Simulation summary

[DFT (PBEsol)] GaAl5P4As2 (space group P3m1), neutral Al on the As site (AlAs) (next to 4 Al), 36-atom host supercell: theoretical highest occupied to lowest unoccupied eigenvalue gap = 0.000 eV